First-principles data

| Formula | Space group | System | Method | Remark | Result |
|---|---|---|---|---|---|
| 4H-SiC | - | O$_\text{i}$-B$_\text{C}$, minimum-energy configuration at every charge state | DFT (r2SCAN) | not checked against measurements | lowest principal value of the elastic dipole (positive if it expands the crystal) (charge -1, Fermi level at the valence band top) 12.6 eV; middle principal value of the elastic dipole (positive if it expands the crystal) (charge -1, Fermi level at the valence band top) 13.2 eV; highest principal value of the elastic dipole (positive if it expands the crystal) (charge -1, Fermi level at the valence band top) 36.0 eV |
| CH3CH2CH2CH2 adsorbed on Al-terminated RuAl(100) | - | - | RPBE//rev-vdW-DF2 | the same calculation in rev-vdW-DF2 missed its lab check | formation energy (against CH4(g) and H2(g)) 2.95 eV |
| cyclo[CH(SiCl3)CHCHCHCH] adsorbed on Ni/Si-terminated NiSi(010) (axes b < a < c) | - | - | detailed balance with unit sticking on optB88-vdW//rev-vdW-DF2 | the same calculation in rev-vdW-DF2 missed its lab check on binding energies | log10 of the desorption rate constant in s⁻¹ (200 °C) -4.2; log10 of the desorption rate constant in s⁻¹ (300 °C) -0.1; log10 of the desorption rate constant in s⁻¹ (400 °C) 2.8 |
| disordered hcp Ru$_{0.75}$Re$_{0.25}$ solid solution sheared by half of 1/3[1$\bar{1}$00] across (0001) | - | before any segregation | DFT (r2SCAN) | not checked against measurements | generalized stacking fault energy 982 mJ/m² |
| gas-phase electron-impact dissociative ionization e + ZnCl(NH$_2$) → Zn(NH$_2$)⁺ + Cl + 2e | - | - | PBE0-D3(BJ)//ωB97X-D3(BJ) | not checked against measurements | thermochemical threshold energy at 0 K 12.54 eV |
| gas-phase dissociative electron attachment e⁻ + Si(iBu)F3 → SiF3 + iBu⁻ | - | - | PBE0-D3(BJ)//ωB97X-D3(BJ) | not checked against measurements | thermochemical threshold energy at 0 K 4.12 eV |
| gas-phase ion-pair formation e⁻ + GeH3(OMe) → GeH2(OMe)⁺ + H⁻ + e⁻ | - | - | CCSD(T)//ωB97X-D3(BJ) | not checked against measurements | thermochemical threshold energy at 0 K 10.07 eV |
| amorphous organosilica (SiCOH) with a quarter of its siloxane linkages replaced by Si-CH$_2$-Si (represented by Si$_{32}$C$_{16}$O$_{48}$H$_{32}$) | - | one HF molecule, lowest-energy site in one cell, centered 2.26 Å from the nearest atom of the pristine glass, shortest contact H–O 1.65 Å | r2SCAN on r2SCAN+rVV10 geometries | not checked against measurements; the glass is a bond-switching model | solution energy (from the free gas, negative if bound) -0.47 eV |
| initially bare Ge(100), with buckled dimers (p(2×2)), after adsorbing 7.8 Br per nm² | - | removal of one surface atom as GeBr2(g), 1.28 nm² cell | RPBE//r2SCAN+rVV10 | not checked against measurements; a rebuilt layer, which a real surface needn't reach; an upper bound | removal energy (at the easiest site found, with any ligands taken from the surface) -0.65 eV |
| NH2 adsorbed on hydroxylated monoclinic HfO2(-111), with 2.3 terminal OH, 2.3 bridging OH and 2.3 H2O per nm² | - | coverage 0.76 per nm², intact | rev-vdW-DF2//r2SCAN+rVV10 | not checked against measurements | adsorption energy (negative if bound) -1.06 eV |
| polar orthorhombic (Pca21) ZrO2 with La on 12.5% of the cation sites and Nb on 12.5% of the cation sites | - | stress-free, one quasi-random Zr24La4Nb4O64 cell | r2SCAN+rVV10 | the polar phase is strongly distorted; the cell is held, and may deform if free; linear only in small fields; functionals disagree widely | mean static permittivity (at fixed strain) 61.0; static permittivity along the long axis a (at fixed strain) 25.7; static permittivity along b (at fixed strain) 41.8; static permittivity along the polar axis c (at fixed strain) 115.5 |
| Cl⁻ + PtCl(CO)⁺ ion-pair channel of gas-phase PtCl2(CO) under electron impact | - | - | B2GP-PLYP-D3(BJ)//ωB97X-D3(BJ) | not checked against measurements | thermochemical threshold energy at 0 K 8.86 eV |
| Ru | P63/mmc | Os on Ru's site at the top of the slip by 1/3[1-100] on (0001) | DFT (r2SCAN) | - | Bader charge of Os (on the site nearest the fault plane) -0.14 e; distance from Os to its nearest atom (on the site nearest the fault plane) 2.622 Å; Bader charge of Os (far from the fault) -0.11 e; distance from Os to its nearest atom (far from the fault) 2.636 Å; relaxation volume (far from the fault) 0.5 Å³ |
| gas-phase ion-pair formation e⁻ + SeMeBr → SeBr⁻ + CH3⁺ + e⁻ | - | - | ωB97M-V//ωB97X-D3(BJ) | not checked against measurements | thermochemical threshold energy at 0 K 9.86 eV |
| Al(N(CH3)2) adsorbed on W(110) | - | - | rev-vdW-DF2 | - | net Bader charge on the adsorbate 0.28 e; work function change on adsorption (one adsorbate per 1.14 nm²) -0.80 eV; highest harmonic wavenumber of the adsorbate 2986 cm-1 |
| WSi2 | I4/mmm | Ti on Si's site | DFT (r2SCAN) | not checked against measurements; may not be converged with the cell's size | solution energy (against bulk Ti and bulk Si) 0.89 eV |
| step in which adsorbed N$_2$H$_4$ and adsorbed F react to give adsorbed NH$_2$NH and adsorbed HF on Mo(111) | - | - | harmonic transition-state theory on RPBE//rev-vdW-DF2 | a lower minimum lies just before the saddle | log10 of the forward rate constant in s⁻¹ (200 °C, per site at unit coverages) 5.7; log10 of the forward rate constant in s⁻¹ (300 °C, per site at unit coverages) 6.9; log10 of the forward rate constant in s⁻¹ (400 °C, per site at unit coverages) 7.7 |
| electron-impact fragmentation of PHF$_2$ gas into the cation PF$_2$⁺ and the atomic anion H⁻ | - | - | r2SCAN-D4//ωB97X-D3(BJ) | not checked against measurements | thermochemical threshold energy at 0 K 11.35 eV |
| gas-phase reaction Rh(thd)(CO)2 → Rh(thd)(CO) + CO | - | thd: 2,2,6,6-tetramethyl-3,5-heptanedionato | a collision-limit estimate on ωB97M(2)//PBE0-D3(BJ) | not checked against measurements | log10 of an upper bound on the high-pressure rate constant in s⁻¹ (200 °C) -6.3; log10 of an upper bound on the high-pressure rate constant in s⁻¹ (300 °C) -2.0; log10 of an upper bound on the high-pressure rate constant in s⁻¹ (400 °C) 1.1 |
| t-ZrO$_2$ (001) slab in vacuum (P42/nmc, 2 cation layers) | - | 2 O removed from each face of the 26 Å² slab cell with 2 F added for each one, indexed using cell edges of 3.6, 3.6 and 5.2 Å | r2SCAN on r2SCAN+rVV10 geometries | not checked against measurements; the film left that phase as it relaxed, and what it became depends on the search | excess energy per surface area (mean of both faces, relative to the crystal and free HF and H2O at 0 K) -1.473 J/m²; energy relative to the bulk monoclinic (P21/c) phase and free HF and H2O at 0 K -1108.1 meV per cation; energy change from the bare film (per O replaced by 2 F, taking up HF and giving off H2O, negative if favorable) -2.228 eV; magnitude of the difference between its faces' vacuum levels 0.00 eV |
| a-InGaZnO$_4$ (low density, 4.75 g/cc) | - | In atom (bonded to 6 O; 3.79 Å from the defect) at an O vacancy (charge +2; the missing O was bonded to 2 Ga and 1 Zn; nearest metals Ga at 2.5 Å, Ga at 2.9 Å, Zn at 3.0 Å, Ga at 3.6 Å and In at 3.8 Å) | DFT (r2SCAN) | not checked against measurements; a learned potential made the glass; without the cell's charged background, about 0.2 eV higher per unit of positive charge; with the core hole its sign may differ | initial-state In 1s binding-energy shift (relative to its element's mean in the defect-free film) 0.16 eV; initial-state In 1s binding-energy shift (relative to the same atom without the defect) 0.43 eV |
| a single Ir adatom at a B step (with a triangular microfacet), with Ta in every second site of its edge, of Ir(111) | - | - | transition-state theory on r2SCAN+rVV10 | this method missed its lab check on barriers; the program warned about an electronic state; the added element's arrangement is assumed; the prefactor is assumed, and may be tenfold off | rate per path of descending the step by exchange (25 °C) 100000 s⁻¹; rate per path of descending the step by exchange (100 °C) 3.1e+06 s⁻¹; rate per path of descending the step by exchange (250 °C) 1.6e+08 s⁻¹; rate per path of descending the step by exchange (400 °C) 1.4e+09 s⁻¹ |
| dissociation of TiCl$_3$(OSiH$_3$) into TiCl$_2$(OSiH$_3$) and Cl in the gas phase | - | - | B2GP-PLYP-D3(BJ)//ωB97X-D3(BJ) | not checked against measurements | bond dissociation energy at 0 K 4.11 eV |
| gas-phase reaction Ru(MeCp)(dmpd) + H2 → Ru(MeCp)H + Hdmpd | - | dmpd: 2,4-dimethylpentadienyl | transition-state theory on ωB97M(2)//PBE0-D3(BJ) | not checked against measurements; the saddle lies below the separated products; oxidative addition wasn't searched | log10 of the rate per molecule in s⁻¹ under 100 Pa of the co-reactant (200 °C) -21.6; log10 of the rate per molecule in s⁻¹ under 100 Pa of the co-reactant (300 °C) -15.7; log10 of the rate per molecule in s⁻¹ under 100 Pa of the co-reactant (400 °C) -11.7 |